Computed values

According to TASK, a-Al₂O₃/a-InGaZnO₄ interface with a nearby oxygen vacancy (2.0 Å into the amorphous Al2O3 from interface 1) (remark: one site in one model; a metastable level in HSE06; the same calculation in HSE06 missed its lab check) has a thermodynamic transition level ε(+1/0) relative to the valence band maximum of amorphous InGaZnO₄ of 1.55 eV.
According to HSE06 on r²SCAN geometries, an O atom (bonded to 2 Ga and 1 Zn; 3.81 Å from the defect) (the higher in coupling of 2 such) at an O vacancy holding one H (charge -1; as H on metal; the missing O was bonded to 3 Ga; nearest metals Ga at 1.4 Å, In at 2.1 Å, Zn at 2.4 Å, Ga at 3.3 Å and Ga at 3.4 Å) in amorphous 1:3:2 indium-gallium-zinc oxide (remark: such values missed their lab check; a learned potential made the glass; metals trap two of the electrons, and in HSE06 such forms are almost never as stable as charge +1) has an oxygen-17 quadrupolar coupling C_Q of 5.74 MHz.
At the HSE06-D3(BJ)//r²SCAN+rVV10 level, the reaction AlBr2* + F* + HBr(g) → AlBr3* + HF(g) at a top Al atom (originally bonded to 5 F) on amorphous form of AlF₃ (1.39 nm² cell) (remark: not checked against measurements; a state may be metastable; one site of one small amorphous model) shows a ligand-uptake reaction energy of 0.94 eV.
According to RPBE//PBE0-D3(BJ), the gas-phase reaction Al(N(CH3)2)2(iPr-amd) → Al(N(CH3)2)(iPr-amd) + N(CH3)2 (iPr-amd: N,N'-diisopropylacetamidinate) (remark: not checked against measurements) has a heat of reaction, ΔH, at 298 K of 314.8 kJ/mol.